Calculated properties

Task: estimate the DFT (PBEsol) result for Pb3Sn (0001) [P6_3/mmc] (8.5 Å thick film).
Answer: work function φ 3.95 eV

Task: estimate the rev-vdW-DF2 result for C substituting for N (next to 3 Al and 3 Y) in Y2ScAlN4 [R-3m] (1 in 16).
Answer: calculated occupied-unoccupied gap 0.000 eV